Q: What does r2SCAN-L give for SrAgGe₃ (I4mm) (remark: doubtful: it includes the strain energy of another functional's geometry)?
A: The formation energy per atom is -0.24 eV atom⁻¹.

Q: What does SevenNet-0 (machine-learned potential) give for HfIr₅Al₄ (P4/mmm)?
A: The formation energy per atom is -0.96 eV atom⁻¹.

Q: What does DFT (LDA) give for Rb₂TlAsO₄ (Imm2)?
A: The formation energy per atom is -1.60 eV atom⁻¹.

Q: What does DFT (LDA) give for YPdAs (Pnma) (remark: doubtful: it includes the strain energy of another functional's geometry)?
A: The formation energy per atom is -1.25 eV atom⁻¹.

Q: What does BEEF-vdW give for Ge2P2Te5 (P-3m1)?
A: The formation energy per atom is 0.11 eV atom⁻¹.

Task: estimate the DFT-PBEsol result for LaMoNAs (P4/nmm).
Answer: formation energy per atom -0.72 eV atom⁻¹

Task: estimate the vdW-DF-C09 result for AgPt₃ (Pmmm).
Answer: formation energy per atom 0.04 eV atom⁻¹

Task: estimate the DFT-PBEsol result for Mn₃CdN (Pm-3m) (remark: not the ground state).
Answer: formation energy per atom -0.13 eV atom⁻¹

Task: estimate the MACE-MPA-0 (machine-learned potential) result for CoNiAu₂Sn₈ (I4/mmm).
Answer: formation energy per atom -0.12 eV atom⁻¹

Q: What does DFT (LDA) give for AlGa₃Te₄ (Pm-3m)?
A: The formation energy per atom is -0.26 eV atom⁻¹.

Q: What does PET-OMat-S (machine-learned potential) give for RhAu2Zn4 (I4/mmm)?
A: The formation energy per atom is -0.31 eV atom⁻¹.

Q: What does MACE-MPA-0 (machine-learned potential) give for BaCa4Bi2O2 (Pmm2)?
A: The formation energy per atom is -1.76 eV atom⁻¹.

Q: What does MACE-MPA-0 (machine-learned potential) give for IrPt (Pmma)?
A: The formation energy per atom is 0.17 eV atom⁻¹.

Q: What does PET-MAD-S 1.6 (machine-learned potential) give for BaPbTe2 (R3m)?
A: The formation energy per atom is -1.26 eV atom⁻¹.

Q: What does DFT-HSE06 give for WGe₂ (tungsten digermanide) (P6₂22)?
A: The formation energy per atom is 0.15 eV atom⁻¹.

Q: What does DFT-r2SCAN give for Hg₃SSe₂ (Cc)?
A: The formation energy per atom is -0.24 eV atom⁻¹.